- freestanding (011)-oriented ZrO₂ thin film 8 cation layers thick, cut from the ferroelectric orthorhombic Pca2_1 phase, P along c, 1 F⁻ adsorbed on the P+ surface and 1 F substituting for O on the P− surface per 38 Å²: r²SCAN on r²SCAN+rVV10 geometries (remark: not checked against measurements; rough, as the bare film leaves this phase) surface charge-pair formation energy E_f with respect to the clean film (per pair, HF in, H₂O out, favorable if negative) -1.916 eV
- W (110), bare, reaction [C5H7O2]* + HfCl4 → Cl* + [C5H7O2]HfCl3* at a full inhibitor layer of acetylacetone (enol) (bound by Hacac → C5H7O2* + ½ H2; 2.7 per nm²), simulation cell cross-section 1.48 nm²: rev-vdW-DF2//r²SCAN+rVV10 (remark: not checked against measurements) energy change of reaction from isolated reactants to adsorbed products 0.08 eV
- single gas-phase pair of neutral H and Lu atoms, unrestricted formalism, lowest electronic state obtained: scalar-relativistic LDA (remark: unlike r2SCAN's) difference between the numbers of majority- and minority-spin electrons at 0.5 Å 0.00
- amorphous In-Ga-Zn-O (In:Ga:Zn = 1:3:2), O atom (bonded to 2 In and 1 Ga; 3.89 Å from the defect) at an O vacancy (charge 0; the missing O was bonded to 1 In and 2 Ga; nearest metals Ga at 1.5 Å, Ga at 1.6 Å, In at 2.7 Å, Zn at 3.3 Å and In at 3.5 Å): LAK on r²SCAN geometries (remark: such values missed their lab check; a learned potential made the glass) ¹⁷O C_Q 5.29 MHz